DFT results

Compound & Space group & Case & Functional & Remark & Result \\
\hline
Cs$_{2}$TiBr$_{5}$I & I4mm, #107 & neutral missing Ti atom (V$_{Ti}$), 36-atom supercell, elemental reference states & HSE06 & doubtful: it includes the strain energy of another functional's geometry & energy of formation 6.79 eV \\
Cd3Zn2Se2Te3 & Imm2 & (100) surface, 6.5 Å film & HSE12s & doubtful: it includes the strain energy of another functional's geometry & surface energy σ 0.29 J/m2 \\
zirconium molybdenum germanide (Zr$_{2}$MoGe$_{6}$) & C222, #21 & - & LDA & - & electronic density of states near the Fermi level (within about 0.4 eV) 0.333 states/eV per atom \\
hafnium titanium telluride (HfTi$_{2}$Te$_{6}$) & P$\bar{3}$1m, #162 & - & r²SCAN+rVV10 & doubtful: it includes the strain energy of another functional's geometry & TiTe$_{2}$–HfTe$_{2}$ mixing energy (P$\bar{3}$m1 endmembers as reference) 9.235 meV/atom \\
lanthanum copper phosphide (LaCu$_{2}$P$_{2}$) & I4/mmm, #139 & (100) slab, film 5.8 angstroms in thickness & r²SCAN+SOC & - & electronic density of states near the Fermi level (within about 0.2 eV) 0.497 states/eV per atom \\
hexagonal diamond Si & P63/mmc & (10-11) surface, 13.2 Å film, hydrogen-capped & PET-MAD-S 1.6 (machine-learned potential) & - & excess energy per unit surface area vs. the bulk and free H$_{2}$ molecules 0.388 J/m2 \\
intermetallic CaMgPt$_{2}$Al$_{2}$ & P$\bar{3}$m1, #164 & Zn replacing Al (Zn$_{Al}$), on 1 of 12 sublattice sites & BEEF-vdW & - & energy of substitution 0.45 eV \\
Sn$_{6}$Si$_{5}$C & Cm, #8 & P replacing Si (P$_{Si}$) (site 5 of 5), on 1 of 15 sublattice sites & r²SCAN+SOC & - & electronic density of states near the Fermi level (within about 0.4 eV) 0.152 states/eV per atom \\